compound, system, theory, remark, result
amorphous In-Zn oxide (In:Zn = 1:5), "Zn atom (bonded to 3 O; to 4 O without the defect; 3.56 Å from the defect) at an O vacancy holding one H (charge -1; as H on metal; the missing O was bonded to 4 Zn; nearest metals Zn at 1.8 Å, Zn at 1.9 Å, Zn at 2.1 Å, Zn at 2.7 Å and Zn at 3.1 Å)", LAK on r²SCAN geometries, "such values missed their lab check; a learned potential made the glass; it may ionize in a larger cell; metals trap two of the electrons, and in HSE06 such forms are almost never as stable as charge +1", nuclear quadrupole coupling constant C_Q of ⁶⁷Zn 44.4 MHz
amorphous InGaZnO4, "Zn atom (bonded to 4 O; 3.81 Å from the defect) at interstitial H (charge -1; as H on metal; nearest metals Zn at 1.7 Å, Zn at 1.7 Å, Ga at 2.8 Å, Zn at 3.4 Å and Ga at 3.5 Å)", r²SCAN, such values missed their lab check; a learned potential made the glass; usually not the lowest form at this charge; includes a lasting rearrangement of the glass, nuclear quadrupole coupling constant C_Q of ⁶⁷Zn -17.6 MHz; quadrupole asymmetry parameter η 0.44
amorphous In-Ga-Zn-O (In:Ga:Zn = 1:1:2), "Zn atom (neighbours O at 1.91, 1.92 and 2.00 Å; H at 1.69 Å; nearest metal In at 3.02 Å; 1.69 Å from the defect) at an O vacancy holding two H (charge 0; as two H on metals; the missing O was bonded to 3 In and 1 Zn; nearest metals In at 2.1 Å, Zn at 2.3 Å, In at 2.5 Å, In at 2.6 Å and Zn at 3.4 Å)", HSE06 on r²SCAN geometries, such values missed their lab check; a learned potential made the glass; includes a lasting rearrangement of the glass, nuclear quadrupole coupling constant C_Q of ⁶⁷Zn 34.0 MHz; quadrupole asymmetry parameter η 0.70
amorphous In-Ga-Zn oxide (In:Ga:Zn = 1:3:6), "Zn atom (bonded to 4 O; 3.23 Å from the defect) at interstitial H (charge -1; as a hydroxyl; nearest metals Zn at 2.4 Å, Ga at 2.4 Å, Zn at 2.6 Å, Ga at 2.9 Å and Zn at 3.2 Å)", LAK on r²SCAN geometries, "such values missed their lab check; a learned potential made the glass; it may ionize in a larger cell; metals trap two of the electrons, and in HSE06 such forms are almost never as stable as charge +1", nuclear quadrupole coupling constant C_Q of ⁶⁷Zn 28.7 MHz
amorphous oxide of In and Zn in the atomic ratio 1:3, "Zn atom (bonded to 4 O; 3.60 Å from the defect) at interstitial H (charge -1; as H on metal; nearest metals Zn at 1.7 Å, Zn at 1.7 Å, Zn at 2.6 Å, Zn at 2.6 Å and Zn at 2.7 Å)", HSE06 on r²SCAN geometries, such values missed their lab check; a learned potential made the glass; usually not the lowest form at this charge, nuclear quadrupole coupling constant C_Q of ⁶⁷Zn -13.3 MHz
amorphous In-Ga-Zn-O (In:Ga:Zn = 1:2:1), "Zn atom (bonded to 4 O; to 5 O without the defect; 3.63 Å from the defect) at an O vacancy holding two H (charge +2; as one H on metal and a hydroxyl; the missing O was bonded to 1 In, 2 Ga and 1 Zn; nearest metals Ga at 1.7 Å, Ga at 2.2 Å, In at 2.4 Å, Zn at 2.5 Å and Zn at 3.6 Å)", r²SCAN, "such values missed their lab check; a learned potential made the glass; the sign means little, as η is near 1", nuclear quadrupole coupling constant C_Q of ⁶⁷Zn 31.3 MHz; quadrupole asymmetry parameter η 0.95
amorphous Ga-Zn oxide (Ga:Zn = 1:5), "Zn atom (with a share of the trapped electrons; neighbours O at 1.88, 1.99 and 2.09 Å; nearest metal Zn at 2.49 Å; 1.83 Å from the defect) at an O vacancy (charge 0; the missing O was bonded to 1 Ga and 3 Zn; nearest metals Zn at 1.3 Å, Zn at 1.6 Å, Zn at 1.8 Å, Ga at 2.3 Å and Zn at 3.3 Å)", r²SCAN, such values missed their lab check; a learned potential made the glass, nuclear quadrupole coupling constant C_Q of ⁶⁷Zn -14.0 MHz; quadrupole asymmetry parameter η 0.57
amorphous oxide of In and Zn in the atomic ratio 1:1, "Zn atom (bonded to 4 O; 3.22 Å from the defect) at an O vacancy holding two H (charge 0; as two H on metals; the missing O was bonded to 3 In and 1 Zn; nearest metals Zn at 1.9 Å, In at 2.1 Å, In at 2.2 Å, In at 2.7 Å and Zn at 3.2 Å)", HSE06 on r²SCAN geometries, such values missed their lab check; a learned potential made the glass, nuclear quadrupole coupling constant C_Q of ⁶⁷Zn 27.6 MHz
amorphous In-Ga-Zn oxide (In:Ga:Zn = 4:2:3), "Zn atom (neighbours O at 1.94, 1.96, 1.97 and 1.99 Å; nearest metal In at 3.07 Å; 2.01 Å from the defect) at an O vacancy (charge +2; the missing O was bonded to 1 Ga and 2 Zn; nearest metals Zn at 2.0 Å, Ga at 2.1 Å, Zn at 2.3 Å, In at 3.5 Å and Ga at 3.6 Å)", r²SCAN, such values missed their lab check; a learned potential made the glass, nuclear quadrupole coupling constant C_Q of ⁶⁷Zn 17.4 MHz; quadrupole asymmetry parameter η 0.40
amorphous In-Ga-Zn oxide (In:Ga:Zn = 3:1:2), "Zn atom (bonded to 4 O at 1.96 to 2.03 Å), defect-free, quenched sample 5", r²SCAN, such values missed their lab check; a learned potential made the glass, nuclear quadrupole coupling constant C_Q of ⁶⁷Zn -4.6 MHz; quadrupole asymmetry parameter η 0.58
amorphous In-Ga-Zn oxide (In:Ga:Zn = 1:3:2), "Zn atom (bonded to 5 O at 1.95 to 2.21 Å), defect-free, quenched sample 2", r²SCAN with semicore states, such values missed their lab check; a learned potential made the glass, nuclear quadrupole coupling constant C_Q of ⁶⁷Zn -30.7 MHz
amorphous In-Ga-Zn-O (In:Ga:Zn = 1:1:4), "Zn atom (bonded to 4 O; 3.73 Å from the defect) (the lower in coupling of 2 such) at an O vacancy holding one H (charge +1; as H on metal; the missing O was bonded to 4 Zn; nearest metals Zn at 2.0 Å, Zn at 2.0 Å, Zn at 2.0 Å, Zn at 3.0 Å and Zn at 3.4 Å)", HSE06 on r²SCAN geometries, such values missed their lab check; a learned potential made the glass, nuclear quadrupole coupling constant C_Q of ⁶⁷Zn -33.1 MHz
amorphous In-Ga-Zn oxide (In:Ga:Zn = 2:1:2), "Zn atom (bonded to 4 O; 3.97 Å from the defect) at interstitial H (charge +1; as a hydroxyl; nearest metals Zn at 2.4 Å, Zn at 2.5 Å, In at 2.8 Å, Ga at 3.0 Å and In at 3.1 Å)", LAK on r²SCAN geometries, "such values missed their lab check; a learned potential made the glass; the sign means little, as η is near 1", nuclear quadrupole coupling constant C_Q of ⁶⁷Zn -27.9 MHz
amorphous In-Ga-Zn-O (In:Ga:Zn = 2:1:1), "Zn atom (bonded to 4 O at 1.89 to 2.20 Å), defect-free, melt-quenched sample 4", LAK on r²SCAN geometries, such values missed their lab check; a learned potential made the glass, nuclear quadrupole coupling constant C_Q of ⁶⁷Zn 28.6 MHz
amorphous In-Ga-Zn-O (In:Ga:Zn = 2:1:3), "Zn atom (bonded to 4 O; 3.49 Å from the defect) at interstitial H (charge +1; as a hydroxyl; nearest metals Zn at 2.5 Å, Zn at 2.5 Å, In at 2.7 Å, Zn at 2.7 Å and In at 3.0 Å)", HSE06 on r²SCAN geometries, such values missed their lab check; a learned potential made the glass, nuclear quadrupole coupling constant C_Q of ⁶⁷Zn -11.0 MHz
amorphous oxide of Ga and Zn in the atomic ratio 1:2, "Zn atom (bonded to 4 O; 3.40 Å from the defect) at an O vacancy (charge 0; the missing O was bonded to 2 Ga and 1 Zn; nearest metals Ga at 1.6 Å, Ga at 1.6 Å, Zn at 2.9 Å, Zn at 3.4 Å and Zn at 3.4 Å)", LAK on r²SCAN geometries, such values missed their lab check; a learned potential made the glass; includes a lasting rearrangement of the glass, nuclear quadrupole coupling constant C_Q of ⁶⁷Zn -40.1 MHz